Computed values

According to HSE06 on r²SCAN+rVV10 geometries, the P21/c phase of HfO₂ (lattice-matched to the polar phase's (001) plane under +2% biaxial strain, in its own preferred orientation by energy) (remark: not checked against measurements) has a highest filled level relative to the polar Pca21 film's (aligned at the anions) of 0.10 eV and a lowest empty level relative to the polar Pca21 film's (aligned at the anions) of -0.34 eV. At the HSE06 on r²SCAN+rVV10 geometries level, tetragonal (P42/nmc) HfO2 with Ce on 6.25% of the cation sites (clamped to the polar phase's (111) plane at +3% biaxial strain, in its own lowest orientation, one quasi-random Hf30Ce2O64 cell) (remark: not checked against measurements; the tetragonal cell is distorted, and is tetragonal only on average) shows a highest filled level relative to the polar Pca21 film's (aligned at the anions) of -0.06 eV and a lowest empty level relative to the polar Pca21 film's (aligned at the anions) of 0.00 eV.